DFT results

1. SnAg2BaS4 (I222, orthorhombic): HSE06 with spin-orbit coupling where it matters, over all directions CBM effective mass 0.31 m_0
2. AlN: r2SCAN, without spin-orbit coupling, over all directions CBM effective mass 0.32 m_0